Crystal; Symmetry; Method; Result
Ag₂BaO₇Ta₂; I4/mmm; r2SCAN; "field gradient Vzz (Ag) 0.32 ×10²¹ V/m²; field gradient's asymmetry (Ag) 0.00; field gradient Vzz (Ba) -0.24 ×10²¹ V/m²; field gradient's asymmetry (Ba) 0.00; quadrupole coupling size (Ba) 1.35 MHz; highest NQR line (Ba) 0.677 MHz"
In₂Pt₃Sc; Cmmm; r2SCAN; "field gradient Vzz (Sc) 0.87 ×10²¹ V/m²; field gradient's asymmetry (Sc) 0.43; quadrupole coupling size (Sc) 4.64 MHz; highest NQR line (Sc) 0.975 MHz"
Bi₂CdO₄; I4₁/amd; r2SCAN; "field gradient Vzz (Cd) -5.22 ×10²¹ V/m²; field gradient's asymmetry (Cd) 0.14"
Ag₃F₈Nb; C222; r2SCAN+rVV10; "field gradient Vzz (Nb) 2.55 ×10²¹ V/m²; field gradient's asymmetry (Nb) 0.47; quadrupole coupling size (Nb) 19.7 MHz; highest NQR line (Nb) 3.22 MHz"
GaNScTi₂; P4/mmm; r2SCAN; "field gradient Vzz (N) 0.94 ×10²¹ V/m²; field gradient's asymmetry (N) 0.58; quadrupole coupling size (N) 0.463 MHz; highest NQR line (N) 0.413 MHz"
CoSeO4·5H2O; P-1; r2SCAN+U+rVV10; "field gradient Vzz (Se) 1.34 ×10²¹ V/m²; field gradient's asymmetry (Se) 0.41"
CaInP; Pnma; r2SCAN+rVV10; "field gradient Vzz (Ca) -0.92 ×10²¹ V/m²; field gradient's asymmetry (Ca) 0.31; quadrupole coupling size (Ca) 0.909 MHz; highest NQR line (Ca) 0.193 MHz; field gradient Vzz (In) -10.2 ×10²¹ V/m²; field gradient's asymmetry (In) 0.61"
Se₂SrTe; Pmn2₁; r2SCAN+rVV10; "field gradient Vzz (Sr) 2.36 ×10²¹ V/m²; field gradient's asymmetry (Sr) 0.56; quadrupole coupling size (Sr) 17.4 MHz; highest NQR line (Sr) 2.82 MHz; field gradient Vzz (Te) -98.9 ×10²¹ V/m²; field gradient's asymmetry (Te) 0.15"